Simulation summary

Compound, System, Functional, Remark, Result
amorphous Ga-Zn oxide (Ga:Zn = 2:1), "Ga atom (bonded to 4 O; 3.41 Å from the defect) at interstitial H (charge -1; as H on metal; nearest metals Ga at 1.5 Å, Ga at 3.3 Å, Zn at 3.3 Å, Ga at 3.3 Å and Ga at 3.4 Å)", r²SCAN, "such values missed their lab check; a learned potential made the glass; usually not the lowest form at this charge; includes a lasting rearrangement of the glass; the sign means little, as η is near 1", ⁷¹Ga quadrupolar coupling constant C_Q -21.4 MHz; η (EFG) 0.90
amorphous In-Ga oxide (In:Ga = 1:5), "Ga atom (bonded to 5 O at 1.89 to 2.00 Å), defect-free, quenched sample 6", HSE06 on r²SCAN geometries, such values missed their lab check; a learned potential made the glass, ⁷¹Ga quadrupolar coupling constant C_Q 13.4 MHz
amorphous In-Ga-Zn oxide (In:Ga:Zn = 1:4:1), "Ga atom (bonded to 6 O; 3.34 Å from the defect) at interstitial H (charge -1; as H on metal; nearest metals Ga at 1.6 Å, Ga at 2.1 Å, In at 3.1 Å, Ga at 3.3 Å and Ga at 3.4 Å)", r²SCAN, such values missed their lab check; a learned potential made the glass; usually not the lowest form at this charge; includes a lasting rearrangement of the glass, ⁷¹Ga quadrupolar coupling constant C_Q 12.1 MHz; η (EFG) 0.81
amorphous Ga2O3, "Ga atom (bonded to 5 O; to 4 O without the defect; 2.84 Å from the defect) at an O vacancy (charge 0; the missing O was bonded to 3 Ga; nearest metals Ga at 1.4 Å, Ga at 1.5 Å, Ga at 2.8 Å, Ga at 3.2 Å and Ga at 3.3 Å)", r²SCAN, such values missed their lab check; a learned potential made the glass, ⁷¹Ga quadrupolar coupling constant C_Q 19.1 MHz; η (EFG) 0.73
Ga-Zn-O in the amorphous phase (Ga:Zn at. ratio 1:1), "Ga atom (with a share of the trapped electrons; neighbours O at 1.88, 1.90 and 1.91 Å; nearest metal Ga at 2.41 Å; 4.21 Å from the defect) at interstitial H (charge -1; as a hydroxyl; nearest metals Zn at 2.2 Å, Zn at 2.5 Å, Ga at 2.7 Å, Ga at 2.8 Å and Ga at 3.0 Å)", r²SCAN, such values missed their lab check; a learned potential made the glass; metals trap two of the electrons, ⁷¹Ga quadrupolar coupling constant C_Q -22.9 MHz; η (EFG) 0.30
Ga-Zn-O in the amorphous phase (Ga:Zn at. ratio 5:1), "Ga atom (bonded to 4 O; 2.64 Å from the defect) at interstitial H (charge -1; as a hydroxyl; nearest metals Ga at 2.4 Å, Ga at 2.6 Å, Zn at 2.7 Å, Ga at 3.0 Å and Ga at 3.2 Å)", LAK on r²SCAN geometries, "such values missed their lab check; a learned potential made the glass; metals trap two of the electrons; includes a lasting rearrangement of the glass; the sign means little, as η is near 1", ⁷¹Ga quadrupolar coupling constant C_Q -13.0 MHz
amorphous In-Ga oxide (In:Ga = 1:2), "Ga atom (bonded to 4 O; 3.29 Å from the defect) at an O vacancy (charge 0; the missing O was bonded to 1 In and 2 Ga; nearest metals Ga at 1.5 Å, In at 1.5 Å, Ga at 2.5 Å, Ga at 3.3 Å and In at 3.4 Å)", r²SCAN, such values missed their lab check; a learned potential made the glass, ⁷¹Ga quadrupolar coupling constant C_Q 12.3 MHz; η (EFG) 0.78
amorphous indium gallium zinc oxide with an atomic ratio of In:Ga:Zn = 1:3:2, "Ga atom (bonded to 4 O; 3.53 Å from the defect) at an O vacancy with one H 2.2 Å away (charge -1; as H on metal; the missing O was bonded to 3 Ga; the metals nearest to the vacant site are Ga at 1.6 Å, Ga at 1.6 Å, Ga at 2.5 Å, Ga at 3.2 Å and Ga at 3.3 Å)", r²SCAN, "such values missed their lab check; a learned potential made the glass; metals trap two of the electrons, and in HSE06 such forms are almost never as stable as charge +1", ⁷¹Ga quadrupolar coupling constant C_Q 17.2 MHz; η (EFG) 0.61
amorphous indium gallium zinc oxide with an atomic ratio of In:Ga:Zn = 1:2:1, "Ga atom (bonded to 4 O; 3.98 Å from the defect) at interstitial H (charge -1; as H on metal; nearest metals Ga at 1.7 Å, In at 2.1 Å, Zn at 3.5 Å, Ga at 3.6 Å and Ga at 3.8 Å)", LAK on r²SCAN geometries, such values missed their lab check; a learned potential made the glass; usually not the lowest form at this charge; includes a lasting rearrangement of the glass, ⁷¹Ga quadrupolar coupling constant C_Q -18.0 MHz
amorphous In-Ga-Zn oxide (In:Ga:Zn = 2:3:1), "Ga atom (bonded to 4 O; 3.47 Å from the defect) at an O vacancy (charge 0; the missing O was bonded to 3 In; nearest metals In at 1.8 Å, In at 2.0 Å, In at 2.5 Å, Zn at 3.4 Å and Ga at 3.5 Å)", HSE06 on r²SCAN geometries, "such values missed their lab check; a learned potential made the glass; the sign means little, as η is near 1", ⁷¹Ga quadrupolar coupling constant C_Q -19.1 MHz